Computed values

Crystal, Space group, Case, Functional, Remark, Substitution energy E_sub [eV]
monoclinic tantalum tetratelluride, C2/c, "Mn substitutional on Ta, 1 in 6", MS-PBEl, doubtful: it includes the strain energy of another functional's geometry, 1.05